DFT results

* *CH3CNHCH3 → *CH3CNHCH2 + *H on the Co/Si-terminated CoSi2(110) facet: rev-vdW-DF2 (remark: not checked against measurements) reaction energy (each species adsorbed separately) -0.03 eV